When the gamma-SrRh2As2(1 0 1) surface (11.4 Å slab) is calculated with DFT-PBEsol, the surface formation energy is 0.97 J/m².
When the rhombohedral Y2PtTe(11-20) surface (R3m) (6.2 Å slab) is calculated with DFT-HSE06 (remark: doubtful: it includes the strain energy of another functional's geometry), the surface formation energy is 1.00 J/m².
When the hexagonal CrRu3(11-20) surface (P-6m2) (8.0 Å slab) is calculated with DFT-PBEsol, the surface formation energy is 3.36 J/m².
We ran DFT-PBEsol on the monoclinic Ag2HgGeS3Se(0 1 0) surface (Cm) (11.9 Å slab) and found that its surface formation energy is 0.35 J/m².
When the tetragonal Ir2PtNiAl4(1 1 0) surface (P4mm) (8.3 Å slab) is calculated with DFT-HSE06 (remark: doubtful: it includes the strain energy of another functional's geometry), the surface formation energy is 1.86 J/m².
When the rhombohedral KTaO3(11-20) surface (R-3) (8.1 Å slab) is calculated with DFT-HSE06, the surface formation energy is 0.53 J/m².
When the D022 MoNi3(1 0 0) surface (3.5 Å slab) is calculated with DFT-PBEsol, the surface formation energy is 2.92 J/m².
We ran optPBE-vdW on the orthorhombic BaNiGe(0 0 1) surface (Cmce) (15.4 Å slab) (remark: doubtful: it includes the strain energy of another functional's geometry) and found that its surface formation energy is 1.05 J/m².
When the (110) surface of CuAlGe (F-43m) (8.1 Å film) is calculated with DFT-HSE06 (remark: doubtful: it includes the strain energy of another functional's geometry), the surface formation energy is 0.91 J/m².
We ran MACE-MPA-0 (machine-learned potential) on the orthorhombic Ta2NbW3(0 1 0) surface (Cmmm) (20.4 Å slab) and found that its surface formation energy is 2.86 J/m².
We ran DFT-r2SCAN on the orthorhombic CrCoB(1 1 0) surface (Fmmm) (3.5 Å slab) (remark: doubtful) and found that its surface formation energy is 2.66 J/m².
When the hexagonal Y2SnC(10-10) surface (P63/mmc) (6.2 Å slab) is calculated with DFT-r2SCAN, the surface formation energy is 1.28 J/m².